{"compound": "rhombohedral B7O3N5 (10-17) surface", "space_group": "R3m", "method": "r2SCAN", "remark": "may be polar", "surface energy [J/m2]": 2.04}
{"compound": "tetragonal Cu2Ga3AsSe2S2", "space_group": "I-4m2", "method": "r2SCAN", "electronic permittivity by r2SCAN": 9.59}
{"compound": "hexagonal SrZn4Ge", "space_group": "P-6m2", "method": "r2SCAN", "spin polarisation of the current, negative for the minority spin [%]": 0.00, "lowest plasma frequency of any direction [eV]": 4.99, "highest plasma frequency of any direction [eV]": 6.13, "resistivity times mean free path [10⁻¹⁶ Ω m²]": 15.4, "resistivity times mean free path, along the best axis [10⁻¹⁶ Ω m²]": 12.9, "resistivity times mean free path, along the worst axis [10⁻¹⁶ Ω m²]": 17.1}
{"compound": "ZrOSe", "space_group": "P213", "method": "HSE06", "theoretical band gap [eV]": 2.95}
{"compound": "monoclinic Rb4Re2O9", "space_group": "C2", "system": "no spin", "method": "r²SCAN0", "theoretical least direct gap [eV]": 5.11, "density [g/cm³]": 5.16}
{"compound": "Na2LiTaNb2O6", "space_group": "P3m1", "method": "r2SCAN", "density [g/cm³]": 6.84, "energy above competing phases [meV/atom]": 12, "cohesive energy [eV/atom]": 5.96}
{"compound": "trigonal ordered Ga0.2Al0.8", "space_group": "P-3m1", "method": "r2SCAN", "energy of formation [eV/atom]": 0.02}
{"compound": "orthorhombic AgMg2InS4", "space_group": "Cmmm", "method": "HSE06", "theoretical band gap [eV]": 0.73}
{"compound": "hexagonal Sc4AsSe3", "space_group": "P6_3/mmc", "method": "r2SCAN", "theoretical band gap [eV]": 0.00}
{"compound": "cubic Ba4CaTiNb2O12", "space_group": "Fd-3m", "method": "HSE06", "theoretical band gap [eV]": 3.91}
{"compound": "Cd2InAsS2", "space_group": "Imm2", "method": "G0W0 with spin-orbit coupling", "theoretical band gap [eV]": 1.33}
{"compound": "hexagonal Cu3Co2GaO6", "space_group": "P6_3/mcm", "method": "r²SCAN+U", "energy of formation [eV/atom]": -1.24}